DFT (r2SCAN) run on La2RhIr3P4 (P-4m2) finished: electrons per atom (filled shells, La 5d) = 2.3, band centre from the Fermi level (filled shells, La 5d) = -3.26 eV, electrons per atom (filled shells, La 4f) = 0.2, band centre from the Fermi level (filled shells, La 4f) = -2.23 eV, electrons per atom (filled shells, Rh 4d) = 8.3, band centre from the Fermi level (filled shells, Rh 4d) = -3.14 eV
r2SCAN+rVV10 run on CrSe2 (P63/mmc) finished: electrons per atom (filled shells, Cr 3d) = 5.0, band centre from the valence band top (filled shells, Cr 3d) = -2.00 eV, electrons per atom (filled shells, Se 4p) = 4.3, band centre from the valence band top (filled shells, Se 4p) = -2.81 eV
r2SCAN+U run on BiMn3O8 (P4332) finished: electrons per atom (filled shells, O 2p) = 4.9, band centre from the valence band top (filled shells, O 2p) = -2.77 eV
DFT (r2SCAN) run on Y2NiP (P21/m) finished: electrons per atom (filled shells, Y 4d) = 2.1, band centre from the Fermi level (filled shells, Y 4d) = -2.22 eV, electrons per atom (filled shells, Ni 3d) = 8.9, band centre from the Fermi level (filled shells, Ni 3d) = -1.95 eV, electrons per atom (filled shells, P 3p) = 4.0, band centre from the Fermi level (filled shells, P 3p) = -3.68 eV
DFT (r2SCAN) run on Ca3Ga2Ge4 (C2/m) finished: electrons per atom (filled shells, Ga 4s) = 1.1, band centre from the Fermi level (filled shells, Ga 4s) = -7.14 eV, electrons per atom (filled shells, Ga 4p) = 2.2, band centre from the Fermi level (filled shells, Ga 4p) = -4.40 eV, electrons per atom (filled shells, Ge 4s) = 1.5, band centre from the Fermi level (filled shells, Ge 4s) = -8.67 eV
DFT (r2SCAN) run on LaScAu (P4/nmm) finished: electrons per atom (filled shells, La 5d) = 2.4, band centre from the Fermi level (filled shells, La 5d) = -1.24 eV, electrons per atom (filled shells, La 4f) = 0.1, band centre from the Fermi level (filled shells, La 4f) = -1.51 eV, electrons per atom (filled shells, Sc 3d) = 1.8, band centre from the Fermi level (filled shells, Sc 3d) = -1.67 eV
DFT (r2SCAN) run on ScPt2Ga2 (P21/m) finished: electrons per atom (filled shells, Sc 3d) = 1.7, band centre from the Fermi level (filled shells, Sc 3d) = -2.62 eV, electrons per atom (filled shells, Pt 5d) = 9.0, band centre from the Fermi level (filled shells, Pt 5d) = -3.80 eV, electrons per atom (filled shells, Ga 4s) = 1.2, band centre from the Fermi level (filled shells, Ga 4s) = -7.07 eV
r2SCAN+U run on triclinic LiVO(PO4) finished: electrons per atom (filled shells, V 3d) = 2.9, band centre from the valence band top (filled shells, V 3d) = -3.44 eV, electrons per atom (filled shells, P 3p) = 1.0, band centre from the valence band top (filled shells, P 3p) = -6.36 eV, electrons per atom (filled shells, O 2p) = 5.0, band centre from the valence band top (filled shells, O 2p) = -3.96 eV